Simulation summary

* bare Mo(110), MoCl5 adsorbed on a full inhibitor layer of butylamine (bound by BuNH2 → C4H10N* + ½ H2; 5.9 per nm²), less one molecule per cell,, 1.54 nm² cell, gas at 10 Pa: transition-state theory on r²SCAN+rVV10 (remark: not checked against measurements; it binds more strongly between the inhibitors; the adsorbed precursor is ionized, so this holds only at about one per cell; with estimated vibrations) log10 θeq of the intact molecule at 400 °C, neglecting reactions 0.0
* two-atom system of uncharged Ne and P in free space, ΔE = E_pair − ΣE_atom, lowest electronic state identified: scalar-relativistic ωB97M-V (remark: not checked against measurements) pair interaction energy at an interatomic distance of 0.35 Å 997.4 eV, pair interaction energy at an interatomic distance of 0.4 Å 719.4 eV, pair interaction energy at an interatomic distance of 0.45 Å 540.2 eV, pair interaction energy at an interatomic distance of 0.5 Å 420.5 eV, pair interaction energy at an interatomic distance of 0.6 Å 260.6 eV, pair interaction energy at an interatomic distance of 0.7 Å 149.8 eV